First-principles data

r²SCAN+rVV10 predicts that SiH(NMe2)3 adsorbed on α-cristobalite SiO2(101) with 2.4 OSiMe3 and 2.4 OH per nm² (coverage 0.61 per nm², intact) (remark: distant slab atoms move, so it may depend on the cell's size; one of several forms of this termination) has a deformation energy of the surface of 0.51 eV, a deformation energy of the adsorbate of 0.15 eV, an interaction energy of the deformed adsorbate and surface of -1.41 eV and a nonlocal dispersion term of the adsorption energy of -0.75 eV.
r²SCAN+rVV10 predicts that SiMe3(NMe2) adsorbed on bare monoclinic HfO2(001) (coverage 0.95 per nm², intact) (remark: the surface is metastable, as it has a lower form; a bond of the surface opens) has a deformation energy of the surface of 0.58 eV, a deformation energy of the adsorbate of 0.45 eV, an interaction energy of the deformed adsorbate and surface of -2.59 eV and a nonlocal dispersion term of the adsorption energy of -0.58 eV.
r²SCAN+rVV10 gives TaCl5 adsorbed on Si(111), with one H on each top Si atom (coverage 0.87 per nm², intact) a deformation energy of the surface of 0.05 eV, a deformation energy of the adsorbate of 0.18 eV, an interaction energy of the deformed adsorbate and surface of -0.62 eV, a nonlocal dispersion term of the adsorption energy of -0.38 eV, a zero-point energy change on adsorption of 0.01 eV and a highest harmonic wavenumber of the adsorbate of 414 cm-1.
r²SCAN+rVV10 predicts that hexafluoroacetylacetone (enol) adsorbed on bare Ge(100), with buckled dimers (p(2×2)) (molecular adsorption, coverage 0.78 nm⁻²) has a deformation energy of the surface of 0.55 eV, a deformation energy of the adsorbate of 2.56 eV, an interaction energy of the deformed adsorbate and surface of -4.97 eV and a nonlocal dispersion term of the adsorption energy of -0.50 eV.
r²SCAN+rVV10 predicts that HBr/Cl/Si0.5Ge0.5(100)-(2×1) with 1 ML Cl, i.e. one Cl per surface dimer atom (molecular adsorption, coverage 0.82 nm⁻²) (remark: one random arrangement of the alloy) has a deformation energy of the surface of 0.00 eV, a deformation energy of the adsorbate of 0.00 eV, an interaction energy of the deformed adsorbate and surface of -0.17 eV, a nonlocal dispersion term of the adsorption energy of -0.09 eV, a zero-point energy change on adsorption of 0.02 eV and a highest harmonic wavenumber of the adsorbate of 2585 cm-1.
r²SCAN+rVV10 gives MeOH adsorbed on β-Si3N4(0001) with 6.0 NH2 and 6.0 NH per nm² (molecular adsorption, coverage 0.67 nm⁻²) a deformation energy of the surface of 0.19 eV, a deformation energy of the adsorbate of 0.02 eV, an interaction energy of the deformed adsorbate and surface of -0.74 eV, a nonlocal dispersion term of the adsorption energy of -0.11 eV, a zero-point energy change on adsorption of 0.04 eV and a highest harmonic wavenumber of the adsorbate of 3253 cm-1.
r²SCAN+rVV10 predicts that SiH2(NEt2)2 adsorbed on amorphous Al2O3 with 7.2 OH per nm² (molecular adsorption, coverage 0.45 nm⁻²) (remark: one small patch, and a learned potential made the glass; the surface is metastable, as it has a lower form) has a deformation energy of the surface of 0.90 eV, a deformation energy of the adsorbate of 0.51 eV, an interaction energy of the deformed adsorbate and surface of -2.72 eV and a nonlocal dispersion term of the adsorption energy of -0.67 eV.
r²SCAN+rVV10 gives BCl3 adsorbed on diamond(100)-(2×1), with one H on each dimer atom (coverage 0.99 per nm², intact) a deformation energy of the surface of 0.00 eV, a deformation energy of the adsorbate of 0.00 eV, an interaction energy of the deformed adsorbate and surface of -0.33 eV, a nonlocal dispersion term of the adsorption energy of -0.26 eV, a zero-point energy change on adsorption of 0.01 eV and a highest harmonic wavenumber of the adsorbate of 946 cm-1.